{"formula": "trigonal Si2SbAsTe5", "sg": "P3m1", "case": "40% unlike-species pairs, P3m1 ordering", "xc": "MACE-MPA-0 (machine-learned potential)", "remark": "doubtful: it includes the strain energy of another functional's geometry", "energy per atom referenced to the P3m1-ordered phase with 20% unlike pairs [meV atom⁻¹]": -7.264}
{"formula": "Zn4S2SeTe", "sg": "P3m1", "case": "P3m1 order with 40% unlike pairs", "xc": "Stillinger-Weber (force field)", "energy per atom referenced to the P3m1-ordered phase with 20% unlike pairs [meV atom⁻¹]": 3.449}
{"formula": "hexagonal ordered Mg0.2Zn0.8O", "sg": "P63mc", "xc": "PBE+D3(BJ)", "remark": "doubtful: it includes the strain energy of another functional's geometry", "energy per atom referenced to the P3m1-ordered phase with 20% unlike pairs [meV atom⁻¹]": 0.106}
{"formula": "trigonal SnSSe", "sg": "P3m1", "case": "10% unlike-species pairs, P3m1 ordering", "xc": "PET-OMat-S+D3(BJ) (machine-learned potential)", "energy per atom referenced to the P3m1-ordered phase with 20% unlike pairs [meV atom⁻¹]": -0.724}
{"formula": "trigonal Ge2SbGaTe5", "sg": "P3m1", "case": "10% unlike-species pairs, P3m1 ordering", "xc": "rVV10", "energy per atom referenced to the P3m1-ordered phase with 20% unlike pairs [meV atom⁻¹]": 6.294}
{"formula": "Mo2S3Te", "sg": "P-3m1", "case": "P3m1 order with 5% unlike pairs", "xc": "LDA", "remark": "doubtful: it includes the strain energy of another functional's geometry", "energy per atom referenced to the P3m1-ordered phase with 20% unlike pairs [meV atom⁻¹]": 6.956}
{"formula": "hexagonal ordered WS1.5Te0.5", "sg": "P-6m2", "case": "15% unlike-species pairs, P3m1 ordering", "xc": "vdW-DF-cx", "remark": "doubtful: it includes the strain energy of another functional's geometry", "energy per atom referenced to the P3m1-ordered phase with 20% unlike pairs [meV atom⁻¹]": 5.951}
{"formula": "trigonal Ge2BiGaTe5", "sg": "P3m1", "case": "10% unlike-species pairs, P3m1 ordering", "xc": "optB86b-vdW", "remark": "doubtful: it includes the strain energy of another functional's geometry", "energy per atom referenced to the P3m1-ordered phase with 20% unlike pairs [meV atom⁻¹]": 9.229}
{"formula": "TaW2Mo2C5", "sg": "P-6m2", "case": "P-6m2 order with 7% unlike pairs", "xc": "revPBE", "remark": "doubtful: it includes the strain energy of another functional's geometry", "energy per atom referenced to the P3m1-ordered phase with 20% unlike pairs [meV atom⁻¹]": -0.325}
{"formula": "trigonal ordered NbSe1.5Te0.5", "sg": "P-3m1", "case": "20% unlike-species pairs, P-3m1 ordering", "xc": "SevenNet-0 (machine-learned potential)", "remark": "doubtful: it includes the strain energy of another functional's geometry", "energy per atom referenced to the P3m1-ordered phase with 20% unlike pairs [meV atom⁻¹]": 0.471}
{"formula": "trigonal ordered Sn0.125Ge0.625Si0.25", "sg": "P3m1", "case": "30% unlike-species pairs, P3m1 ordering", "xc": "PET-MAD-S 1.6 (machine-learned potential)", "energy per atom referenced to the P3m1-ordered phase with 20% unlike pairs [meV atom⁻¹]": -0.110}
{"formula": "trigonal InGa2BP4", "sg": "P3m1", "case": "30% unlike-species pairs, P3m1 ordering", "xc": "PET-MAD-S 1.6 (machine-learned potential)", "energy per atom referenced to the P3m1-ordered phase with 20% unlike pairs [meV atom⁻¹]": -0.846}
{"formula": "trigonal ordered Sc0.25Ga0.25Al0.5N", "sg": "P3m1", "case": "40% unlike-species pairs, P3m1 ordering", "xc": "AM05", "energy per atom referenced to the P3m1-ordered phase with 20% unlike pairs [meV atom⁻¹]": 2.426}
{"formula": "Ge2SbInTe5", "sg": "P3m1", "case": "P3m1 order with 30% unlike pairs", "xc": "PET-OMat-S (machine-learned potential)", "remark": "doubtful: it includes the strain energy of another functional's geometry", "energy per atom referenced to the P3m1-ordered phase with 20% unlike pairs [meV atom⁻¹]": -0.998}
{"formula": "PbGe2SnTe5", "sg": "P3m1", "case": "P3m1 order with 30% unlike pairs", "xc": "PET-MAD-S 1.6 (machine-learned potential)", "remark": "doubtful: it includes the strain energy of another functional's geometry", "energy per atom referenced to the P3m1-ordered phase with 20% unlike pairs [meV atom⁻¹]": 5.114}
{"formula": "CdHgZn2S4", "sg": "P3m1", "case": "P3m1 order with 10% unlike pairs", "xc": "PBE", "remark": "doubtful: it includes the strain energy of another functional's geometry", "energy per atom referenced to the P3m1-ordered phase with 20% unlike pairs [meV atom⁻¹]": -0.046}
{"formula": "hexagonal ordered HfTa0.5Nb0.5N2", "sg": "P-6m2", "case": "40% unlike-species pairs, P-6m2 ordering", "xc": "PET-MAD-S 1.6 (machine-learned potential)", "energy per atom referenced to the P3m1-ordered phase with 20% unlike pairs [meV atom⁻¹]": -20.18}
{"formula": "trigonal ordered CdS0.25Se0.25Te0.5", "sg": "P3m1", "case": "30% unlike-species pairs, P3m1 ordering", "xc": "HSE06", "remark": "doubtful: it includes the strain energy of another functional's geometry", "energy per atom referenced to the P3m1-ordered phase with 20% unlike pairs [meV atom⁻¹]": 1.281}
{"formula": "trigonal ordered Cd0.8Hg0.2Se", "sg": "P3m1", "case": "10% unlike-species pairs, P3m1 ordering", "xc": "MACE-MPA-0+D3(BJ) (machine-learned potential)", "energy per atom referenced to the P3m1-ordered phase with 20% unlike pairs [meV atom⁻¹]": 0.031}
{"formula": "trigonal ordered NbS1.5Se0.5", "sg": "P-3m1", "case": "5% unlike-species pairs, P-3m1 ordering", "xc": "PBE+D3(BJ)", "energy per atom referenced to the P3m1-ordered phase with 20% unlike pairs [meV atom⁻¹]": 1.259}
{"formula": "trigonal ordered Mg0.5Cd0.25Zn0.25Te", "sg": "P3m1", "case": "40% unlike-species pairs, P3m1 ordering", "xc": "PBEsol", "energy per atom referenced to the P3m1-ordered phase with 20% unlike pairs [meV atom⁻¹]": 2.284}
{"formula": "In2GaAlP4", "sg": "P3m1", "case": "P3m1 order with 10% unlike pairs", "xc": "GFN1-xTB (tight binding)", "energy per atom referenced to the P3m1-ordered phase with 20% unlike pairs [meV atom⁻¹]": -4.129}
{"formula": "hexagonal MnZn4S5", "sg": "P63mc", "xc": "PBE+U", "remark": "doubtful: it includes the strain energy of another functional's geometry", "energy per atom referenced to the P3m1-ordered phase with 20% unlike pairs [meV atom⁻¹]": -0.092}